First-principles data

According to rev-vdW-DF2, the band of the Ge-Cl stretch of Cl bonded to Ge (one mode per cell) at the reacting site before the step SiCl2(g) + Cl* → SiCl3* (at a surface Ge atom next to Si) on Si(001)-(2×1):Cl surface (supercell cross-section 2.4 nm²) has an average length of the stretching bonds of 2.183 angstrom.

According to GGA-PBEsol, the band of the O-C stretch of CH3 bonded to O (mixed with the antisymmetric Si-O stretch of O bonded to two Si; the lower in wavenumber of 2 such; one mode per cell) at the reacting site after the step O-H* + SiPh(OMe)3 → O-SiPh(OMe)2* + MeOH on amorphous SiO2 with 4.1 OH per nm² (1.5 nm² cell) (remark: one small patch, and a learned potential made the glass; the product may have lower forms) has an average length of the stretching bonds of 1.439 angstrom.